Calculated properties

ωB97M-V//ωB97X-D3(BJ) gives gas-phase silyl group transfer between SiCl4 and SiH2Cl2 producing SiHCl2SiCl3 and HCl (remark: not checked against measurements) a H(TS) − H(separated reactants) at 298 K on the singlet (S = 0) surface of 284.9 kJ/mol. PBE0-D3(BJ) predicts that the gas-phase reaction Hf(OEt)4 + NH3 → Hf(NH2)(OEt)3 + EtOH (remark: not checked against measurements; the saddle lies below the separated products; the barrier from the reactants' complex may be much higher) has a ΔH^‡ at 298 K for one step, referenced to isolated reactants of 34.4 kJ/mol and an activation entropy at 298 K and 1 bar for a single step, relative to separated reactants of -185 J/(mol K). PBE0-D3(BJ) gives the gas-phase reaction Mn(iPr-amd)2 + NH3 → Mn(NH2)(iPr-amd) + HiPr-amd (iPr-amd: N,N'-diisopropylacetamidinato) (remark: not checked against measurements; the saddle lies below the separated products; the reactants first form a complex; the barrier from the reactants' complex may be much higher) a ΔH^‡ at 298 K for one step, referenced to isolated reactants of -20.5 kJ/mol and an activation entropy at 298 K and 1 bar for a single step, relative to separated reactants of -172 J/(mol K). r2SCAN-D4//PBE0-D3(BJ) gives the gas-phase reaction TeH(iBu) → Te + isobutane (remark: not checked against measurements; the products need a change of spin) a Δ‡H at 298 K (one step) of 152.9 kJ/mol. ωB97M-V//ωB97X-D3(BJ) predicts that the gas-phase oxidative addition Rh(hfac)(CO)2 + H2 → RhH2(hfac)(CO)2 (hfac: hexafluoroacetylacetonate) (remark: this method missed its lab check on activation energies) has a H(TS) − H(separated reactants) at 298 K on the singlet (S = 0) surface of 81.7 kJ/mol. rev-vdW-DF2//PBE0-D3(BJ) predicts that the gas-phase reaction Ni(CH2CHCH2)Cp → Ni + cyclo[CH(CH2CHCH2)CHCHCHCH] (remark: the same calculation in ωB97M-V missed its lab check on main-group barriers; the saddle lies below the separated products; the products need a change of spin) has a one-step enthalpy of activation, 298 K of 162.9 kJ/mol. r2SCAN-D4//PBE0-D3(BJ) gives the gas-phase reaction Sn(iPr)(NMe2)3 + HF → Sn(iPr)F(NMe2)2 + HNMe2 (remark: not checked against measurements; the reactants first form a complex; the barrier from the reactants' complex may be much higher) a ΔH^‡ at 298 K for one step, referenced to isolated reactants of -76.0 kJ/mol. rev-vdW-DF2//PBE0-D3(BJ) gives the gas-phase reaction Al(Me-amd)Cl2 → Al(CH3)Cl2 + CH3NCNCH3 (Me-amd: N,N'-dimethylacetamidinate) (remark: the same calculation in ωB97M-V missed its lab check on main-group barriers; the saddle lies below the separated products; a bond opens before this saddle, over an unknown barrier) a one-step enthalpy of activation, 298 K of 227.6 kJ/mol.